Calculated properties

r2SCAN predicts that Sc6Cd2N (Fm-3m) has a shear modulus of 55 GPa and a Young's modulus of elasticity of 135 GPa.

PBEsol predicts that LiGa2VN4 (Pmn21) has a shear modulus of 71 GPa and a Young's modulus of elasticity of 182 GPa.